DFT results

## omega-phase titanium, pressurized to 4 GPa
DFT (PBEsol) results
volumetric strain: -3.113 %